First-principles data

Calculations on RbAlSbH (space group R3m) with PBEsol yield a static ε_r of 9.7.
With r²SCAN, we obtain for Rb2Ag2ThS4 (space group C2/m) (on the lattice of K2Ag2ThS4) a static ε_r of 10.3.
Calculations on Cs3FH2 (space group Immm, #71) (-0.75% biaxial strain in the (001) plane) with PBEsol yield a static ε_r of 10.0.
Calculations on double perovskite La2NaO6Ta with r²SCAN yield a static ε_r of 26.4.
With r2SCAN+D3(BJ)-ATM, we obtain for BiOPSr4 (space group I4mm, #107) a static ε_r of 21.1.
Calculations on CuPN2 (space group I-42d) (-1.2% uniaxial strain along [001]) with PBEsol yield a static ε_r of 11.0.
With PBEsol, we obtain for Al3GaInP5 (space group Imm2, #44) (-1% biaxial strain in the (001) plane) a static ε_r of 11.5.
With r²SCAN, we obtain for CaLa2O6Si (space group R-3, #148) a static ε_r of 23.9.
Calculations on Cl2ILi (space group P63/mmc, #194) with r2SCAN+D3(BJ)-ATM (remark: doubtful) yield a static ε_r of 12.9.
With r2SCAN+D3(BJ), we obtain for BaMg2O3 (space group Immm, #71) a static ε_r of 14.6.
With PBEsol, we obtain for CdB2O4 (space group Cccm) a static ε_r of 11.2.
With r2SCAN+D3(BJ)-ATM, we obtain for BiCsHY (space group P3m1, #156) (on the lattice of CsInBiH) a static ε_r of 8.0.
Calculations on CaO3 (space group Aea2, #41) (+1.5% biaxial strain in the (001) plane) with r²SCAN yield a static ε_r of 9.2.
With r2SCAN+D3(BJ), we obtain for AuFrS (space group Cmcm, #63) a static ε_r of 7.8.
With PBEsol, we obtain for Sc2YAlN4 (space group P3m1) a static ε_r of 14.3.
With PBEsol, we obtain for Ag2Ca2La2S5Se (space group Cm, #8) (remark: doubtful) a static ε_r of 17.2.
With PBEsol, we obtain for AsGaS3Se (space group P1, #1) a static ε_r of 11.3.
Measurements on unstrained O4SrW (I41/a) find a static permittivity of 7.9 (ceramic, microwave frequency). With PBEsol, we obtain for scheelite-type O4SrW (+0.75% uniaxial strain along [110]) a static ε_r of 9.5.
Calculations on HfO8SrV2 (space group C2/m, #12) (-1.5% uniaxial strain along [001]) with r²SCAN yield a static ε_r of 12.8.
Calculations on InO3Sc (space group R32, #155) with PBEsol yield a static ε_r of 16.7.
With PBEsol, we obtain for Li2ZnSnSe2Te2 (space group C2) (on the lattice of Li2CdSnSe2Te2) (remark: doubtful) a static ε_r of 11.3.
Calculations on GaO (space group Immm, #71) with r2SCAN+D3(BJ)-ATM yield a static ε_r of 14.8.
Experiment gives unstrained Nb2O5 (amorphous) a static permittivity of 41.4 (ac value). With r2SCAN+D3(BJ), we obtain for Nb2O5 (space group C2/m, #12) (+3% uniaxial strain along [001]) a static ε_r of 46.5.
Calculations on La2O6ScY (space group P1, #1) with PBEsol yield a static ε_r of 17.1.